Computed values

cubic scandium sesquioxide, Agᵢ defect by HSE06 (remark: a further charge may be stable; a lower state may be missing; this method missed its lab check) → most positive stable charge 3 e
clean (2×2)-reconstructed GaAs(111)B surface, reaction H2O(g) → OH* + H* (dissociative adsorption) at two atoms of one trimer (bare As and bare As), cell cross-section 1.66 nm² parallel to the surface by ωB97M-V//r²SCAN+rVV10 (remark: not checked against measurements; other bonds change too) → reaction energy ΔE, separated reactants → product 1.88 eV
monoclinic hafnium(IV) oxide (P2₁/c, monoclinic), Sr(Hf)-Cuᵢ complex, charge +2, spin 1/2, about C1 symmetry, nucleus: Cu with 4 O at 1.81 to 1.83 Å and 2 Hf at 2.58 to 2.59 Å, part of the defect, 3.7 Å from the atom with the most spin by PBEsol on HSE06 geometries (remark: transition-metal guests' couplings missed their lab check) → isotropic hyperfine coupling constant a_iso for ⁶³Cu -0.92 MHz, anisotropic part (A∥ − A_iso)/2 of the ⁶³Cu hyperfine interaction -0.40 MHz
ZrSiO4 (I41/amd), Al on Si's site next to a vacancy of O, in its lowest form at each charge by DD-r²SCAN (remark: the supercell may bias an open shell's anisotropy; not checked against measurements) → algebraically smallest eigenvalue of Pij, the elastic dipole tensor, in the +2 charge state with EF at the valence-band edge (positive if the crystal expands) 2.4 eV, middle of the three eigenvalues of the elastic dipole P, charge state q = +2, Fermi level pinned at the VBM, P > 0 for expansion 5.2 eV, P1 in the +2 charge state for EF = Ev (elastic dipole principal values ordered P1 ≥ P2 ≥ P3, positive for dilatation of the crystal) 17.4 eV
CH₃CH(CH₃)OH* → CH₃CH(CH₂)OH* + H* on Ru(0001) with 0.6 p-cymene molecules per nm² preadsorbed, 1.59 nm² cell, cymene: p-cymene by harmonic transition-state theory on rev-vdW-DF2 (remark: this method missed its lab check on clean surfaces' barriers; any barrier to entering the layer is left out; may be too fast, as any rise to the separated fragments isn't counted) → log10(reaction probability per collision from the gas) at 300 °C, site blocking by the layer ignored -2.3
gas-phase dissociative electron attachment e⁻ + NbCl5(NMe3) → NbCl4(NMe3) + Cl⁻ by PBE0-D3(BJ)//ωB97X-D3(BJ) (remark: not checked against measurements) → thermochemical threshold at 0 K -0.80 eV
CdTe (space group F-43m) doped with 9.0×10²⁰ cm⁻³ Cl occupying 6.25% of the Te sublattice, ordered neutral dopants, r2SCAN+rVV10 lattice parameters of the pristine host, spin-orbit coupling neglected by LAK on r²SCAN geometries (remark: the same calculation in HSE06 missed its lab check; the Fermi level is uncertain; the sampled k-points may miss some valleys) → EF − EV 2.289 eV, blue shift of the absorption edge 0.990 eV
pristine Ir(111), recoil ejection of Ir from the surface, one trajectory, outermost Ir atom holding 9 Ir-Ir bonds to the surface given 12.25 eV at 25° from the outward surface normal, random unshadowed azimuth, cell area 0.76 nm², T = 0 K by r²SCAN molecular dynamics → maximum restoring force on the Ir atom 3.43 eV/Å, Ir height change z − z0 at the peak restoring force 2.03 Å, emission angle with respect to the normal at the moment the iridium escapes the surface 75 °, kinetic energy of the outgoing iridium atom transverse to the surface normal as it comes free 2.35 eV, slab KE as Ir clears the surface 0.51 eV, maximum substrate atom displacement at the moment of Ir escape 0.16 Å
single Ag atom adsorbed on the Cu(110) surface at a biaxial tensile strain of 1.5% by transition-state theory on PBEsol with r²SCAN+rVV10's prefactor (remark: not checked against measurements; the prefactor is assumed, and may be tenfold off) → kex per path, adatom ↔ surface atom (T = 25 °C) 11000 s⁻¹, kex per path, adatom ↔ surface atom (T = 100 °C) 470000 s⁻¹, kex per path, adatom ↔ surface atom (T = 250 °C) 3.5e+07 s⁻¹, kex per path, adatom ↔ surface atom (T = 400 °C) 3.8e+08 s⁻¹
amorphous mixed oxide of indium, gallium and zinc in the atomic proportions 2:3:1, O atom (bonded to 4 In; 2.39 Å from the defect) at interstitial H (charge -1; as H on metal; nearest metals In at 1.9 Å, In at 2.0 Å, Ga at 2.7 Å, In at 3.1 Å and Zn at 3.2 Å) by r2SCAN (remark: not checked against measurements; a learned potential made the glass; usually not the lowest form at this charge; includes a lasting rearrangement of the glass; without the cell's charged background, about 0.2 eV higher per unit of positive charge; with the core hole its sign may differ) → O 1s BE shift (initial state only) vs. mean O BE of the defect-free film -0.33 eV, O 1s BE shift (initial state only, same atom, defective minus pristine) -0.39 eV
polar orthorhombic (Pca21) HfO2 with Y on 6.25% of the cation sites and H on 3.12% of the anion sites, stress-free, one quasi-random Hf30Y2O62H2 cell, lowest unconstrained path found for polarization reversal in 32 formula units by HSE06 on r²SCAN+rVV10 geometries (remark: not checked against measurements) → switching barrier Eb 55.9 meV per formula unit
bare tetragonal SrTiO3(001), TiO2-ended, ordered monolayer of the amine C8H19N (R-NH2 → RNH2*, R = octyl) by BEEF-vdW on rev-vdW-DF2 geometries (remark: not checked against measurements; a small difference, which magnifies errors) → differential reaction energy per molecule from 3.30 to 4.95 molecules/nm² (negative = favorable) -0.9 eV
hexagonal Co (cobalt metal) (P6₃/mmc, hexagonal), cleavage along a (0001) plane doped with Ca at Co sites, 4.78 Ca atoms/nm² (1 per 4 primitive surface cells), charge-neutral supercell, cleaved between atomic layers 1.98 Å apart by PBEsol (remark: not checked against measurements) → W_sep(with Ca) − W_sep(pure) per Ca atom for rigid cleavage -1.13 eV, ideal cleavage strength (rigid separation) 28.4 GPa, relative change in peak traction with respect to the pure crystal -21.9 %
P-4m2 InAlP₂ doped with 1.4×10^21 cm^-3 Se on P sites (6.25% substitution), chemically ordered alloy, periodic neutral impurities, r2SCAN lattice of the undoped host, spin-orbit coupling neglected by LAK on r²SCAN geometries (remark: not checked against measurements) → energy of the conduction-band valley on the Γ→Z line at 0.21 of its length relative to the CB minimum, undoped host 0.137 eV, doped-minus-undoped energy of the conduction valley at 0.21 of the way from Γ to Z relative to the conduction band edge 0.006 eV, energy of the conduction valley at R relative to the band edge in the undoped host 0.324 eV, doping-induced change in the separation of the R conduction valley from the CB minimum -0.055 eV
bare AlN(10-10), ordered monolayer of the carboxylic acid C13H23F3O2 (R-COOH → RCOO* + H*, R = 12,12,12-trifluorododecyl, H* on a surface anion), 3.24 molecules per nm², 1 per cell by r²SCAN+rVV10 on rev-vdW-DF2 geometries (remark: this kind of calculation missed its lab check; such changes were mostly too negative) → ΔWF upon coating (vacuum-level offset, band bending not included) -0.65 eV
SiH₄(ads) → SiH₃(ads) + H(ads) on Si-terminated CoSi₂(111), CH₂CHCH₂-precovered at 6.3 nm⁻², 1.12 nm² of surface per periodic cell by harmonic transition-state theory on optB88-vdW//rev-vdW-DF2 (remark: the same calculation in rev-vdW-DF2 missed its lab check on clean surfaces' barriers; the surface itself rearranges; the layer rearranges into a higher form than its reference, and a lower one may exist; the barrier may be too high, as the path starts above the reactants' lowest state; the search may have missed a lower arrangement of the layer; the barrier may be too low, as DFT didn't follow the whole path) → log10 of the site-normalized backward rate constant in s⁻¹ at unit coverages, 300 °C -2.1
In-Ga-O in the amorphous phase (In:Ga at. ratio 1:2), Ga atom (bonded to 5 O; 3.14 Å from the defect) at interstitial H (charge -1; as H on metal; nearest metals Ga at 1.5 Å, Ga at 2.5 Å, Ga at 3.0 Å, Ga at 3.1 Å and Ga at 3.3 Å) by r2SCAN (remark: such values missed their lab check; a learned potential made the glass; usually not the lowest form at this charge) → C_Q (e²qQ/h) of ⁷¹Ga -13.4 MHz, EFG asymmetry parameter η 0.55
cubic Mo₃Si (trimolybdenum silicide) (Pm3̄n, cubic), diffusion of interstitial Ar, at 1 bar Ar, assuming a dilute solution and no compound formation by r²SCAN + harmonic transition-state theory (remark: not checked against measurements; the small cell strains the interstitial, raising its energy) → log10 P (permeability in atoms/m/s, T = 100 °C) -177.3, log10 P (permeability in atoms/m/s, T = 400 °C) -91.6, log10 P (permeability in atoms/m/s, T = 800 °C) -51.9
an O vacancy near the interface of amorphous SiO2 on β-Ga2O3(-201), 5.1 Å into the amorphous SiO2 from interface 1, total charge 0, reaction: Si-Si + a free H atom → Si• + H-Si, or a bridge of H by HISS + transition-state theory with a kT/h prefactor (remark: one path at one site in one model; not checked against measurements) → log10 of the ZPE-corrected reverse rate constant in s⁻¹ at 125 °C -2.3, log10 of the ZPE-corrected reverse rate constant in s⁻¹ at 400 °C 4.2
clean Si(100)-p(2×2) with buckled dimers, one impact of a neutral 25 eV Ar atom, θi = 0°, b = 1.31 Å from Si at −0.7 Å and 0.90 Å from Si at −1.4 Å relative to the top, T_slab = 0 K by r²SCAN+rVV10 on r²SCAN geometries (remark: not checked against measurements; one trajectory, not a mean) → lasting change in total energy on going from the undisturbed target and free incident particle to the relaxed target plus any departed particles at rest 1.78 eV
Si-O hydrolysis step in acidic wet etching of SiO₂ (modeled by the Si(OH)₃-OSiH₃ cluster) with aqueous H₃O⁺, 4 added explicit waters, c(etchant) = 1 mol/L, along the associative path by PBE0-D3(BJ)/SMD//B3LYP-D4 (remark: this method missed its lab check; probably too high, as the hydronium must stay beside the bond) → Gibbs free energy of activation ΔG‡ at 25 °C for the greatest climb from the reactants or any previously reached minimum 81.3 kJ/mol, log10 of the pseudo-first-order Eyring rate constant per bond in s⁻¹ at 25 °C and 1 mol/L etchant -1.5
hexagonal TaB₂ (tantalum diboride) (P6/mmm, hexagonal), Cd(B) defect by RPBE on r²SCAN geometries (remark: not checked against measurements) → heat of solution of cadmium (references: bulk Cd and bulk B) 6.75 eV
rock-salt zirconium(III) nitride (Fm3̄m, cubic), Cu(Zr) defect by PBEsol (remark: not checked against measurements) → relaxation volume -1.3 Å^3, dE_f/dε for biaxial strain in the (001) plane, tension positive 36 meV/%, slope of defect formation energy vs. axial tensile strain, uniaxial stress in the [100] direction 15 meV/%
hydroxylated m-ZrO₂(1̄11) at a bridging OH coverage of 4.5 nm⁻², F atom (bonded to H, and to Zr of the surface; donating an H bond to O) of intact adsorbed HF, surface coverage 0.75 nm⁻² by r²SCAN+rVV10 (remark: at best metastable, as a reacted form is lower) → d_F-H 1.08 Å, F–Zr bond length to the surface 2.26 Å, r(H···O) as hydrogen-bond donor 1.28 Å, vertical offset Δz from the highest non-H atom of the pre-adsorption surface 0.3 Å